dissociation of adsorbed SiH$_2$I into adsorbed SiHI and H on Mo(110)
functional: rev-vdW-DF2
remark: not checked against measurements
reaction energy (each species adsorbed separately): -0.46 eV

the reaction cyclo[C(C(C)(CH3))CCC(CH2)CHCH]* + O* → cyclo[C(C(C)(CH3))CCC(CH)CHCH]* + OH* on Ru(0001)
functional: r2SCAN+rVV10//rev-vdW-DF2
remark: not checked against measurements
reaction energy (each species adsorbed separately): 1.17 eV